DFT results

| formula | case | method | remark | C_Q (e²qQ/h) of ⁶⁷Zn [MHz] | EFG asymmetry parameter η |
|---|---|---|---|---|---|
| amorphous-phase InGaZnO4 | Zn atom (bonded to 4 O; to 5 O without the defect; 2.41 Å from the defect) at an O vacancy holding one H (charge +1; as H on metal; the missing O was bonded to 1 In, 1 Ga and 2 Zn; nearest metals Ga at 2.0 Å, Zn at 2.2 Å, Zn at 2.4 Å, In at 3.0 Å and Ga at 3.1 Å) | r²SCAN | such values missed their lab check; a learned potential made the glass | 28.1 | 0.82 |